Computed values

* 4H-SiC, chlorine-on-carbon substitution adjacent to an aluminum-on-silicon substitution, 4H polytype, charge +1, spin 1/2, on the hexagonal site of C and the hexagonal site of Si, about Cs symmetry, nucleus: Si with 4 C at 1.89 to 1.91 Å and 1 Si at 2.64 Å, 2.64 Å from the atom with the most spin: HSE06 (remark: rough, as it's sensitive to the k-mesh; the isotropic part lacks core polarization) ²⁹Si A-tensor principal component of least magnitude 1.24 MHz, ²⁹Si principal hyperfine coupling constant (intermediate in magnitude) 1.28 MHz, ²⁹Si HF tensor principal value A_ii (largest in magnitude) -2.81 MHz
* zircon-type ZrSiO4, oxygen-site vacancy adjacent to a phosphorus-on-silicon substitution, charge 0, spin 1/2, about Cs symmetry, nucleus: Si with 4 O at 1.62 to 1.63 Å, 7.3 Å from the atom with the most spin: HSE06 (remark: the isotropic part lacks core polarization) ²⁹Si A-tensor principal component of least magnitude -6.61 MHz, ²⁹Si principal hyperfine coupling constant (intermediate in magnitude) -6.63 MHz, ²⁹Si HF tensor principal value A_ii (largest in magnitude) -7.97 MHz
* diamond cubic Si (Fd-3m), Sn on Si's site next to interstitial Ni, charge +1, spin 1/2, about Cs symmetry, nucleus: Si with 3 Si at 2.34 to 2.36 Å, 1 Ni at 2.38 Å and 1 Sn at 2.66 Å, 2.38 Å from the atom with the most spin, mean of 2 alike: HSE06 (remark: sensitive to the k-mesh; the isotropic part lacks core polarization) ²⁹Si A-tensor principal component of least magnitude -1.95 MHz, ²⁹Si principal hyperfine coupling constant (intermediate in magnitude) 10.8 MHz, ²⁹Si HF tensor principal value A_ii (largest in magnitude) 13.3 MHz